DFT results

Formula	Symmetry	Case	Theory	Remark	Result
ordered MgSn0.5Ge0.5P2	I-4	O at the P position (OP)	r2SCAN with HSE06 band edges	-	N_unpaired (q = +1) 0.00; N_unpaired (q = 0) 1; N_unpaired (q = -1) 0.00
Zr3Se	Pnma	isolated Si solute atom	r2SCAN	it replaces Se; with a chemical potential of -3.17 eV for the replaced atom	E_sol relative to the pure solute element -2.48 eV